| crystal | system | theory | remark | result |
|---|---|---|---|---|
| β-Ga2O3(-201) capped with amorphous Al2O3 | O atom (bonded to 3 Al at 1.77 to 1.82 Å; 2.3 Å from the defect's centre; 2.8 Å into the amorphous Al2O3 from the interface) at an O vacancy (charge +1; spin moment 1 μB; 4.4 Å into the amorphous Al2O3 from the interface) in a stack | HSE06 ΔSCF | atoms' shifts narrowly missed their lab check; one small model of the interface; the glass has partly ordered; the mean of any spin-split line; includes this model's interface dipole | core-level O 1s binding-energy shift (relative to the mean line inside the β-Ga2O3 without the defect) 1.23 eV |
| amorphous HfO2 on monolayer WS2 | O atom (bonded to 2 Hf at 1.93 to 1.96 Å with an angle of 139°; 3.7 Å from the defect's centre; 6.6 Å into the amorphous HfO2 from the other interface) at an O vacancy (charge 0; 6.2 Å into the amorphous HfO2 from the interface) in a stack | PBEsol ΔSCF on HSE06+D3(BJ) geometries | atoms' shifts narrowly missed their lab check; one small model of the interface | core-level O 1s binding-energy shift (relative to the mean line inside the amorphous HfO2 without the defect) -0.58 eV; initial-state part of the O 1s shift (relative to the mean line inside the amorphous HfO2 without the defect) -0.52 eV; final-state (screening) part of the O 1s shift (relative to the mean line inside the amorphous HfO2 without the defect) -0.06 eV |